crystal  symmetry  case  method  remark  result
Ga2O3 (amorphous)  -  Ga atom (bonded to 5 O; 2.58 Å from the defect) at interstitial H (charge -1; as H on metal; nearest metals Ga at 1.5 Å, Ga at 2.6 Å, Ga at 2.6 Å, Ga at 2.7 Å and Ga at 3.4 Å)  r²SCAN  such values missed their lab check; a learned potential made the glass; usually not the lowest form at this charge  NQCC C_Q for Ga-71 18.7 MHz; asymmetry parameter of the nuclear quadrupole interaction 0.13
(-111)-oriented monoclinic HfO2 after surface hydroxylation (2.3 × 10¹⁴ terminal and 2.3 × 10¹⁴ bridging OH groups/cm²)  -  C atom (bonded to H, O and 2 C; one of 4 alike) of intact adsorbed Ti(OiPr)4, θ = 0.57 nm⁻²  HSE06 ΔSCF on r2SCAN+rVV10 geometries  its lab check passed, but had no case like this  BE(C 1s) relative to E_vac of the surface prior to adsorption (single-line experimental calibration) 291.25 eV
hydroxyl-terminated MgO(111) with 13.1 bridging OH groups per square nanometer  -  Cl atom (in Cl3Ti; bonded to Ti; accepting an H bond from O; Cl-Ti 2.29 Å; one of 2 alike) of the adsorbed product of the step O-H* + TiCl4 → O-TiCl3* + HCl, θ = 1.09 nm⁻²  PBEsol ΔSCF on r2SCAN+rVV10 geometries  not checked against measurements; the product may have lower forms  chemical shift ΔEb of the chlorine 2p3/2 binding energy relative to chlorine bonded to titanium in TiCl4 vapour -4.92 eV
reaction Ru(chd)(CO)3* → Ru(chd)(CO)2* + CO* on Al/Ru-terminated RuAl(110)  -  chd: 1,3-cyclohexadiene  RPBE//rev-vdW-DF2  this method puts whole depositions too far uphill  ΔE_rxn (species adsorbed separately) -1.03 eV
4H-SiC  P63mc  P on C's site next to vanadium (V, which isn't a vacancy) on Si's site, 4H polytype, charge 0, C3v symmetry, atom: the defect's P, with 3 Si and 1 V as neighbours  PBEsol at r2SCAN's lattice  -  largest wavenumber from the one-atom partial Hessian (rest of the lattice frozen) 437 1/cm
indium gallium oxide (amorphous, 2 In per 1 Ga)  -  O atom (bonded to 3 In and 1 Ga; 2.44 Å from the defect) at interstitial H (charge -1; as H on metal; nearest metals In at 1.9 Å, In at 1.9 Å, Ga at 2.6 Å, In at 3.2 Å and Ga at 3.3 Å)  HSE06 on r2SCAN geometries  such values missed their lab check; a learned potential made the glass; usually not the lowest form at this charge; includes a lasting rearrangement of the glass  ¹⁷O quadrupole coupling C_Q (eQV_zz/h) 1.84 MHz
reaction Si3H8* → SiH3SiH2* + SiH3* on Si-terminated NbSi2(10-12) precovered with 3.9 N(CH3)2 per nm²  -  slab cell with a surface area of 1.53 nm²  harmonic transition-state theory on r2SCAN+rVV10//rev-vdW-DF2  the same calculation in rev-vdW-DF2 missed its lab check on clean surfaces' barriers; the surface itself rearranges; the layer rearranges into a higher form than its reference, and a lower one may exist; an adsorbed state may be short-lived; only an estimate, as no saddle converged  log10 of the reverse reaction rate per site in s⁻¹ at unit coverages and 300 °C -2.7
gas-phase silylation Rh(EtCp)(cod) + SiH4 → Rh(SiH3)(cod) + EtCpH  -  EtCpH: 1-ethylcyclopentadiene, cod: 1,5-cyclooctadiene  transition-state theory with Eckart tunneling on ωB97M-V//ωB97X-D3(BJ)  not checked against measurements; part of the path wasn't followed, so the barrier may be higher; a lower saddle may exist  base-10 logarithm of the limiting high-pressure rate constant k∞ in cm³ molecule⁻¹ s⁻¹ at 100 °C -33.9; base-10 logarithm of the limiting high-pressure rate constant k∞ in cm³ molecule⁻¹ s⁻¹ at 200 °C -29.4; base-10 logarithm of the limiting high-pressure rate constant k∞ in cm³ molecule⁻¹ s⁻¹ at 300 °C -26.5; base-10 logarithm of the limiting high-pressure rate constant k∞ in cm³ molecule⁻¹ s⁻¹ at 400 °C -24.4
β-Si3N4(0001) surface terminated with 6.0 NH2 and 6.0 NH per nm²  -  band of the N-H stretch of hydrogen-bonded NH bonded to two Si (the lower in wavenumber of 2 such; one mode per cell) at the reacting site before the step N-H* + N-Hf(NH2)3* → (N)2Hf(NH2)2* + NH3 (earlier: HfCl4 binds at N-H and loses Cl as HCl, then NH3 replaces the grafted group's Cl with NH2, releasing HCl (three times)), 1.5 nm² per periodic cell  GGA-PBEsol  -  average length of the bonds undergoing the stretching vibration 1.055 Å
vacancy-compensated Gd-doped HfO2 in the antipolar Pbca structure, 6.25% Gd on cation sites, 1.56% V_O on O sites  -  coherent with the (001) plane of the polar phase at +1% biaxial strain, in its own most stable orientation, one SQS supercell (Hf30Gd2O63)  DFT-LDA  not checked against measurements; 4f levels left out  computed band gap (counting any defect levels) 3.89 eV
Ru(CH3)Cp(CO)2 adsorbed on Ru(0001) precovered with 1.9 (Cp) per nm²  -  slab cell with a surface area of 1.59 nm²  rev-vdW-DF2  -  shortest Ru_ads–Ru_surf distance 2.82 Å; shortest adsorbate-to-substrate C–Ru bond distance 2.09 Å; shortest adsorbate-to-substrate O–Ru bond distance 2.14 Å; longest Ru-C bond length in the adsorbate 2.36 Å; longest C-C bond length in the adsorbate 1.45 Å; longest C-O bond length in the adsorbate 1.27 Å
amorphous In-Ga-Zn oxide (In:Ga:Zn = 2:3:1)  -  O atom (neighbours In at 2.08 Å (which has 5 O), Ga at 2.11 Å (5 O), In at 2.14 Å (5 O), Zn at 2.14 Å (4 O); 2.79 Å from the defect) at an O vacancy (charge +2; the missing O was bonded to 1 In, 1 Ga and 1 Zn; nearest metals Zn at 2.3 Å, In at 2.4 Å, Ga at 2.6 Å, In at 3.0 Å and In at 3.2 Å), 1 eV broadening, energy scale calibrated to ZnO's measured peak  r2SCAN with a full core hole  not checked against measurements; a learned potential made the glass; includes a lasting rearrangement of the glass  O K-edge absorption cross section at the 1st of 2 peaks 0.78 Mb; O K-edge absorption cross section at the 2nd of 2 peaks 0.99 Mb